DFT results

[PET-MAD-S 1.6+D3(BJ) (machine-learned potential)] ordered MgCl1.5Br0.5 (P3m1): cell volume per atom = 23 Å³ per atom
[EAM (force field)] Al4NiAg3 (R3): cell volume per atom = 17 Å³ per atom